aqueous conversion of [In(HP2O7)(OH)(H2O)3]⁻ (octahedral, singlet, ligand bound by 2 phosphoryl O, protonated at phosphoryl O) to [In(HP2O7)(OH)(H2O)2]⁻ (trigonal bipyramidal, singlet, ligand bound by 2 phosphoryl O, protonated at phosphoryl O), balanced by liquid water; ligand, in any protonation state: pyrophosphate | PBE0-D3(BJ)/SMD//B3LYP-D4 with no outer waters (remark: not checked against measurements) | standard Gibbs energy change at 25 °C 12.3 kJ/mol
the aqueous conversion of [WO2(C3H3O4)(OH)(H2O)] (distorted octahedral, singlet, ligand bound by 2 carboxyl O, protonated at carboxyl O) to [WO(C3H3O4)(OH)3(H2O)] (octahedral, singlet, ligand bound by 1 carboxyl O, protonated at carboxyl O), balanced by liquid water; ligand, in any protonation state: malonate | ωB97M-V/SMD//B3LYP-D4 with no outer waters (remark: not checked against measurements) | standard Gibbs energy change at 25 °C 14.2 kJ/mol
aqueous conversion of [BiCl2(H2O)6]⁺ (dodecahedral, singlet) to [BiCl2(H2O)4]⁺ (pentagonal pyramidal, singlet), mass-balanced with liquid-phase water | LC-ωPBE-D3(BJ)/SMD//B3LYP-D4 with no outer waters (remark: not checked against measurements) | standard Gibbs energy change at 25 °C -12.1 kJ/mol
aqueous conversion of [BaF(OH)(H2O)7] (distorted tricapped trigonal prismatic, singlet) to [BaF(OH)(H2O)6] (square antiprismatic, singlet), mass-balanced with liquid-phase water | PBE0-D3(BJ)/SMD//B3LYP-D4 with no outer waters (remark: not checked against measurements) | standard Gibbs energy change at 25 °C -19.0 kJ/mol
aqueous conversion of [Ni(C3H4N2)(OH)(H2O)4]⁺ (octahedral, triplet, ligand bound by 1 ring N, protonated at ring N) to [Ni(C3H4N2)(OH)(H2O)3]⁺ (square pyramidal, triplet, ligand bound by 1 ring N, protonated at ring N), balanced by liquid water; ligand, in any protonation state: pyrazole | PBE0-D3(BJ)/SMD//B3LYP-D4 with no outer waters (remark: not checked against measurements) | standard Gibbs energy change at 25 °C 14.6 kJ/mol
aqueous conversion of [Zr(OH)4(H2O)2] (distorted octahedral, singlet) to [Zr(OH)4(H2O)3] (capped octahedral, singlet), mass-balanced with liquid-phase water | r2SCAN-D4/SMD//B3LYP-D4 with no outer waters (remark: not checked against measurements) | standard Gibbs energy change at 25 °C 24.3 kJ/mol
the aqueous conversion of [Co(H2P2O7)(H2O)4] (octahedral, quartet, ligand bound by 2 phosphoryl O, protonated at phosphoryl O ×2) to [Co(H2P2O7)(H2O)5] (octahedral, quartet, ligand bound by 1 phosphoryl O, protonated at phosphoryl O ×2), balanced by liquid water; ligand, in any protonation state: pyrophosphate | r2SCAN-D4/SMD//B3LYP-D4 with no outer waters (remark: not checked against measurements) | standard Gibbs energy change at 25 °C 6.9 kJ/mol
aqueous conversion of [Ce(NH3)(OH)(H2O)6]²⁺ (distorted square antiprismatic, doublet) to [Ce(NH3)(OH)(H2O)5]²⁺ (pentagonal bipyramidal, doublet), mass-balanced with liquid-phase water | r2SCAN-D4/SMD//B3LYP-D4 with no outer waters (remark: not checked against measurements; Ce's f orbital was held fixed, which can move it by several kJ/mol) | standard Gibbs energy change at 25 °C 4.1 kJ/mol
aqueous conversion of [Zn(C2H4O7P2)(H2O)3]²⁻ (distorted trigonal bipyramidal, singlet, ligand bound by 2 phosphoryl O, protonated at alcohol O) to [Zn(C2H5O7P2)(OH)(H2O)]²⁻ (tetrahedral, singlet, ligand bound by 2 phosphoryl O, protonated at alcohol O and phosphoryl O), balanced by liquid water; ligand, in any protonation state: 1-hydroxyethane-1,1-diphosphonate | LC-ωPBE-D3(BJ)/SMD//B3LYP-D4 with no outer waters (remark: not checked against measurements) | standard Gibbs energy change at 25 °C -22.3 kJ/mol
aqueous conversion of [Zn(C2H7O7P2)(H2O)4]⁺ (octahedral, singlet, ligand bound by 2 phosphoryl O, protonated at alcohol O and phosphoryl O ×3) to [Zn(C2H7O7P2)(H2O)5]⁺ (octahedral, singlet, ligand bound by 1 phosphoryl O, protonated at alcohol O and phosphoryl O ×3), balanced by liquid water; ligand, in any protonation state: 1-hydroxyethane-1,1-diphosphonate | PBE0-D3(BJ)/SMD//B3LYP-D4 with no outer waters (remark: not checked against measurements) | standard Gibbs energy change at 25 °C 1.2 kJ/mol
aqueous conversion of [Zr(C3H2O4)(OH)2(H2O)3] (distorted pentagonal bipyramidal, singlet, ligand bound by 2 carboxyl O) to [Zr(C3H3O4)(OH)3(H2O)2] (octahedral, singlet, ligand bound by 1 carboxyl O, protonated at carboxyl O), balanced by liquid water; ligand, in any protonation state: malonate | LC-ωPBE-D3(BJ)/SMD//B3LYP-D4 with no outer waters (remark: not checked against measurements) | standard Gibbs energy change at 25 °C 8.0 kJ/mol
aqueous conversion of [MnCl2(H2O)4] (octahedral, sextet) to [MnCl2(H2O)2] (tetrahedral, sextet), mass-balanced with liquid-phase water | r2SCAN-D4/SMD//B3LYP-D4 with no outer waters (remark: not checked against measurements) | standard Gibbs energy change at 25 °C 3.3 kJ/mol
aqueous conversion of [YF(H2O)7]²⁺ (square antiprismatic, singlet) to [YF(H2O)8]²⁺ (tricapped trigonal prismatic, singlet), mass-balanced with liquid-phase water | ωB97M-V/SMD//B3LYP-D4 with 12 explicit outer waters and a learned potential's vibrations (remark: not checked against measurements; unsure by about 10 kJ/mol) | standard Gibbs energy change at 25 °C 24.0 kJ/mol
aqueous conversion of [Cu(P2O7)(H2O)4]²⁻ (octahedral, doublet, ligand bound by 2 phosphoryl O) to [Cu(HP2O7)(OH)(H2O)2]²⁻ (square pyramidal, doublet, ligand bound by 2 phosphoryl O, protonated at phosphoryl O), balanced by liquid water; ligand, in any protonation state: pyrophosphate | r2SCAN-D4/SMD//B3LYP-D4 with no outer waters (remark: not checked against measurements) | standard Gibbs energy change at 25 °C 10.7 kJ/mol
aqueous conversion of [VOCl2(H2O)3] (distorted octahedral, doublet) to [VOCl2(H2O)2] (square pyramidal, doublet), mass-balanced with liquid-phase water | PBE0-D3(BJ)/SMD//B3LYP-D4 with no outer waters (remark: not checked against measurements) | standard Gibbs energy change at 25 °C -3.8 kJ/mol
conversion of singlet octahedral [Sn(OH)5(H2O)]⁻ to singlet trigonal bipyramidal [Sn(OH)5]⁻ in aqueous solution, mass-balanced with liquid-phase water | LC-ωPBE-D3(BJ)/SMD//B3LYP-D4 with no outer waters (remark: not checked against measurements) | standard Gibbs energy change at 25 °C -6.6 kJ/mol